{"compound": "clean Rh(111)", "system": "surface Rh atom (bonded to 9 Rh, and to C of the adsorbate; 0.2 Å above the adsorbate-free surface's top heavy atom; one of 2 alike) beside intact adsorbed CoCp(CO)2, adsorption density 1.01 nm⁻²", "method": "r²SCAN on r²SCAN+rVV10 geometries", "remark": "at best metastable, as a reacted form is lower", "Bader atomic charge q(Rh) in the electronic ground state [e]": 0.01, "QTAIM charge of Rh in the presence of the core hole, including the hole's charge [e]": -0.10}